| compound | symmetry | case | theory | remark | result |
|---|---|---|---|---|---|
| beta-lithium orthotantalate | C2/c | substitutional magnesium impurity at the lithium site, at (0.04, 0.1, 0.13), Wyckoff 8f, defect E_form minimized over allowed chemical potentials | r2SCAN with HSE06 band edges | further charges may be stable | formation energy with Fermi level in mid gap -1.15 eV |
| niobium oxide dichloride | C2/m | - | r2SCAN+rVV10 | - | layer thickness between outermost nuclei 3.91 Å; layer spacing in the crystal 6.23 Å; shortest contact between layers 3.50 Å |
| Ru7TiO16(001) slab | Immm | Ru2O4 termination above Ru2O4 and Ru2O4 | r²SCAN | - | work function 4.43 eV |
| V2SrO5(021) slab | Pmmn | O termination above O and V | r2SCAN+U | - | surface energy 0.86 J/m² |
| GeO2 | - | F migration by the interstitial mechanism, α-quartz, charge +1 | HSE | this method missed its lab check | migration barrier (along [0 0 1]) 1.46 eV |
| LiNbO3-type magnesium titanate | R3c | substitutional lithium impurity at the magnesium site | r2SCAN with HSE06 band edges | - | zero phonon line (electron capture at charge 0) 4.18 eV; relaxation energy (electron capture at charge 0) 1.22 eV; mean phonon energy (electron capture at charge 0) 60 meV; lower bound on the Huang Rhys factor (electron capture at charge 0) 20.4; classical barrier to nonradiative capture (electron capture at charge 0) 1.80 eV; emission peak if radiative (electron capture at charge 0) 2.96 eV |
| Nd2BaO4 | Pnma | neutral barium vacancy, Ba-rich | r²SCAN | - | unrelaxed formation energy 9.65 eV |
| Bi3In4S10 | P-1 | P on S's site, site 2i at 0.37 0.52 0.9, in the growth that favours it most | r2SCAN with HSE06 band edges | - | formation energy with Fermi level at valence band top (charge +3) -0.88 eV; formation energy with Fermi level at valence band top (charge +2) 0.29 eV; formation energy with Fermi level at valence band top (charge +1) 0.50 eV; formation energy with Fermi level at valence band top (charge -1) 1.30 eV |
| Ca6Se5S(010) slab | C2/m | Ca2Se2 termination above Ca2SeS, from the bulk band edges | r2SCAN+rVV10 | - | ionization energy 5.20 eV |
| Na2MnS2O8(11-1) slab | C2/c | Na termination above O, O and SO2, from the bulk band edges | r2SCAN+U | - | electron affinity 0.82 eV |
| CuGa0.5B0.5Se2 | I-42d | random alloy | r²SCAN | - | formation energy -0.35 eV per atom |
| CaSr3O4 | Cmmm | substitutional chlorine impurity at the oxygen site, 4h site at (0.26, 0, 0.5), under the most favorable growth conditions for the defect | r2SCAN with HSE06 band edges | - | formation energy with Fermi level at valence band top (charge +1) -2.55 eV; formation energy with Fermi level at valence band top (charge 0) 2.24 eV |
| Sc2Se2S | C2/m | interstitial hydrogen, in the growth regime where the defect forms most readily | r2SCAN with HSE06 band edges | - | formation energy with Fermi level at valence band top (charge +1) 0.42 eV; formation energy with Fermi level at valence band top (charge -1) 3.12 eV |
| bismuth triiodide | P-31m | iodine vacancy | r2SCAN+rVV10 with HSE06 band edges | further charges may be stable | zero phonon line (hole capture at charge -1) 1.61 eV; relaxation energy (hole capture at charge -1) 0.56 eV; mean phonon energy (hole capture at charge -1) 9 meV; lower bound on the Huang Rhys factor (hole capture at charge -1) 62.0; classical barrier to nonradiative capture (hole capture at charge -1) 0.49 eV; emission peak if radiative (hole capture at charge -1) 1.05 eV |
| lanthanum copper oxyselenide | P4/nmm | substitutional zirconium impurity at the lanthanum site | r2SCAN with HSE06 band edges | further charges may be stable | emission width at 300 K (hole capture at charge 0) 0.40 eV |
| cubic nickel diphosphide(100) slab | Pa-3 | P termination above Ni | r²SCAN | - | work function 4.97 eV |
| Ag2SiS3 | P21/c | neutral Ag vacancy, site 4e at 0.01 0.11 0.39, Ag-rich | r²SCAN | - | unrelaxed formation energy 1.06 eV; change of net moment 1 μB |
| TaCrF6 | I4/mmm | - | r²SCAN | - | sizes of spin moments (with spin-orbit coupling, Cr) 3.09 μB; sizes of spin moments (with spin-orbit coupling, Ta) 0.37 μB |
| ZnAlSbTe | R3m | F on Te's site | HSE | - | transition level above valence band (+1/-1) 1.26 eV; transition level below conduction band (+1/-1) 0.79 eV; transition level above valence band (-1/-3) 2.03 eV; transition level below conduction band (-1/-3) 0.02 eV |
| BiGaPt2Zr2 | I-42d | zirconium vacancy, in the growth regime where the defect forms most readily | r2SCAN with HSE06 band edges | - | formation energy with Fermi level at valence band top (charge -2) 4.39 eV; formation energy with Fermi level at valence band top (charge -3) 4.88 eV; formation energy with Fermi level at valence band top (charge -4) 5.74 eV |
| HfLiRbS3 | Cmcm | lithium-on-rubidium antisite defect | r2SCAN with HSE06 band edges | - | transition level above valence band (+1/0) 0.20 eV; transition level below conduction band (+1/0) 2.31 eV |
| Hg2BeTe3 | Cmc21 | (110) surface, ending in Te over HgBeTe | r2SCAN+rVV10 | - | tensile surface stress averaged over directions 0.2 N/m |
| PrNaTe2 | Fd-3m | substitutional antimony impurity at the tellurium site, in the growth regime where the defect forms most readily | r2SCAN+rVV10 with HSE06 band edges | further charges may be stable | formation energy with Fermi level in mid gap 1.12 eV |
| chalcopyrite beryllium silicon nitride | I-42d | interstitial beryllium, in the growth regime where the defect forms most readily | r2SCAN with HSE06 band edges | further charges may be stable | formation energy with Fermi level at valence band top (charge +2) -3.42 eV; formation energy with Fermi level at valence band top (charge +1) 1.33 eV |
| FeTi2P3O12(01-12) slab | R-3c | a half-occupied layer of Fe termination above O | r²SCAN | - | work function 5.16 eV |
| MgZnSn2As4 | I-4 | Fe on Sn's site, site 2b at 0 0 0.5 | r2SCAN+rVV10 with HSE06 band edges | - | unpaired electrons (charge 0) 4; unpaired electrons (charge -1) 5 |
| Zn3LaAs3 | Pnma | interstitial hydrogen | DD-RSH-CAM | - | transition level above valence band (+1/0) 0.32 eV; transition level below conduction band (+1/0) 0.00 eV |
| Ta2ZnN4(110) slab | Fd-3m | a half-occupied layer of Ta termination above N | r²SCAN | - | tensile surface stress averaged over directions -1.1 N/m |
| TiCu2Te3 | C2/m | substitutional magnesium impurity at the copper site, most favourable growth environment for this defect, position 4i, (x, y, z) = (0.05, 0, 0.15) | r2SCAN with HSE06 band edges | - | formation energy with Fermi level in mid gap 1.04 eV |
| IrRh4Y5(001) slab | P4/mmm | a half-occupied layer of Y termination above Rh, Y, Rh, Y and Ir | r²SCAN | - | tensile surface stress averaged over directions 3.6 N/m |
| In4CdSb4Se(0001) slab | R3m | Cd termination above Se | r2SCAN+rVV10 | - | work function 3.13 eV |
| V2ZrO6 | Cm | - | r2SCAN+U | - | magnetic moment 0.00 μB per atom |